Computed values

TaNbC (space group P3m1, no. 156) by DFT (PBEsol) → energy of formation -0.61 eV per atom
Ta$_3$TiC$_2$ (space group P3m1, no. 156) by DFT (PBEsol) → energy of formation -0.66 eV per atom